r2SCAN + Landauer transport run on N at the (101̄2)[12̄10] symmetric tilt boundary in hexagonal close-packed Ru, interstitial solute, 5.84×10¹⁴ atoms/cm² (remark: this method missed its lab check on pure metals' clean boundaries; may not be converged) finished: ΔγGB (specific resistance change from the clean GB) = 0.066 fΩ m², RA = 0.610 fΩ m², electron reflection coefficient R (mean) = 51.5 %, Landauer conductance per unit area = 0.8442 ×10¹⁵ S/m²
LAK + Landauer transport run on S at the Σ3(112)[11̄0] symmetric tilt GB in fcc Ir, substituted for Ir, areal solute concentration 2.76 atoms/nm² (remark: the same calculation in r2SCAN missed its lab check on pure metals' clean boundaries; may not be converged) finished: ΔγGB (specific resistance change from the clean GB) = 0.129 fΩ m², RA = 0.733 fΩ m², electron reflection coefficient R (mean) = 59.0 %, Landauer conductance per unit area = 0.8059 ×10¹⁵ S/m²
LAK + Landauer transport run on Si substituting for Ni at the Σ3 (112)[1-10] symmetric tilt grain boundary in CsCl-type NiAl, 4.98 solute atoms per nm² (remark: the same calculation in r2SCAN missed its lab check on pure metals' clean boundaries; the solute changed the boundary's structure; may not be converged) finished: ΔγGB (specific resistance change from the clean GB) = 0.549 fΩ m², RA = 0.855 fΩ m², electron reflection coefficient R (mean) = 47.2 %, Landauer conductance per unit area = 0.5523 ×10¹⁵ S/m²
r2SCAN + Landauer transport run on Ru-site Mg in the Σ5 (310)/[001] symmetric tilt GB of RuAl with the CsCl structure, 1.18 solute atoms/nm² (remark: this method missed its lab check on pure metals' clean boundaries; may not be converged) finished: ΔγGB (specific resistance change from the clean GB) = -0.17 fΩ m², RA = 2.22 fΩ m², electron reflection coefficient R (mean) = 74.4 %, Landauer conductance per unit area = 0.3350 ×10¹⁵ S/m²
LAK + Landauer transport run on H-decorated bcc Mo Σ11(332)[11̄0] symmetric tilt GB, interstitial solute, 1.07×10¹⁴ atoms/cm² (remark: the same calculation in r2SCAN missed its lab check on pure metals' clean boundaries; may not be converged) finished: ΔγGB (specific resistance change from the clean GB) = -0.003 fΩ m², RA = 0.954 fΩ m², electron reflection coefficient R (mean) = 52.5 %, Landauer conductance per unit area = 0.5501 ×10¹⁵ S/m²
PBEsol + Landauer transport run on Ag at the Σ9 (221)[11̄0] symmetric tilt boundary in face-centred cubic Cu, substituted for Cu, areal solute concentration 2.61 atoms/nm² (remark: the same calculation in r2SCAN missed its lab check on pure metals' clean boundaries) finished: ΔγGB (specific resistance change from the clean GB) = 0.011 fΩ m², RA = 0.256 fΩ m², electron reflection coefficient R (mean) = 22.6 %, Landauer conductance per unit area = 0.8826 ×10¹⁵ S/m²